Simulation summary

We ran r2SCAN on the (100) facet of monoclinic strontium palladium iridium oxide (Sr2PdIrO6) (space group C2/m) (Sr-terminated, with O beneath) (remark: The ionisation energy lies outside the usual range, so it may be wrong) and found that its surface energy σ is 1.38 J/m2.
When the (010) facet of monoclinic yttrium aluminum silicide (Y2Al3Si2) (space group C2/m) (Y2Al3Si2-terminated, with Y2Al3Si2 beneath) is calculated with r2SCAN, the surface energy σ is 1.32 J/m2.
We ran r2SCAN+rVV10 on the (100) facet of monoclinic potassium ruthenium chloride (K2RuCl6) (space group C2/m) (Cl-terminated, with K beneath) and found that its surface energy σ is 0.18 J/m2.
We ran r2SCAN on the Cr3Si-type Nb3Rh (100) surface (terminated by a half-occupied layer of Nb, with Nb2Rh beneath) and found that its surface energy σ is 2.68 J/m2.
We ran r2SCAN on the monoclinic intermetallic FeCoSn2 (100) surface (space group P2/m) (terminated by a half-occupied layer of FeCo, with 3 Sn beneath) and found that its surface energy σ is 1.21 J/m2.
When the (101) surface of Ba3Ru2O7 (space group I4/mmm) (ending in half a plane of Ba over O, Ba and O) is calculated with r2SCAN, the surface energy σ is 0.99 J/m2.
When the (31-1) facet of vendidaite (Al2(SO4)(OH)3Cl·6H2O) (terminated by H (out of O2H3), with 2 H, a half-occupied layer of O, H, O2H2 (out of O2H3) and OH beneath) is calculated with r2SCAN+rVV10, the surface energy σ is 0.49 J/m2.
When the tetragonal TiGeVO6 (100) surface (space group P42nm) (terminated by 3 O, with TiGeV beneath) is calculated with r2SCAN+U, the surface energy σ is 1.07 J/m2.
We ran r2SCAN on the (0001) facet of rhombohedral plutonium sulfide (PuS) (space group R-3m) (terminated by a half-occupied layer of S, with Pu beneath) and found that its surface energy σ is 1.55 J/m2.
We ran r2SCAN on the (101) surface of Zr2NbPd (space group P4/mmm) (ending in half a plane of Nb over Zr) and found that its surface energy σ is 1.97 J/m2.
We ran r2SCAN on the (010) facet of orthorhombic gallium tin oxide (Ga2SnO4) (space group Ama2) (terminated by a half-occupied layer of O, with Sn beneath) and found that its surface energy σ is 0.78 J/m2.
When the rock-salt SnAs (100) surface (space group Fm-3m) (SnAs-terminated, with SnAs beneath) is calculated with r2SCAN, the surface energy σ is 0.38 J/m2.